Calculated properties

| Crystal | Symmetry | System | Method | Result |
|---|---|---|---|---|
| EuSeS | Cm | - | PBEsol | density of states within about 0.4 eV of the Fermi level 1.586 states/eV per atom; spin polarisation near the Fermi level 90.48 %; largest spin moment on one atom 6.271 μB; energy of mixing from EuSe2 and EuS2 in the Immm structure 14.73 meV/atom |
| ordered W₀.₂Mo₀.₈Rh | P4/mmm | Hf_{Mo} (site 2 of 2), 25% Hf | WC | density of states within about 0.4 eV of the Fermi level 0.708 states/eV per atom |
| Ta5Te2 | - | Nb substituting for Ta (next to 13 Ta and 1 Te) in a sheet, 1 in 20 | r2SCAN | lattice constant a 3.460 Å; height between the outermost atoms 9.211 Å; mean distance from the doped site to its 14 nearest neighbours 3.080 Å; change in area per atom 0.078 % |
| InGa2AlO6 | C2/c | - | HSE06 | formation energy -2.14 eV per atom |
| CdS₄SeZn₄ | I4̄ | - | PBEsol | mean electron effective mass 0.14 electron masses |
| AlAu₄ | I4/m | - | LDA | density of states within about 0.4 eV of the Fermi level 0.279 states/eV per atom |
| Pt₄Ti | Imma | (0 0 1) surface, 14.0 Å film | r2SCAN | work function 4.85 eV |
| AgAu₃Bi₂In₂Sn₂ | P3m1 | - | r²SCAN+D3(BJ)-ATM | density of states within about 0.4 eV of the Fermi level 0.382 states/eV per atom |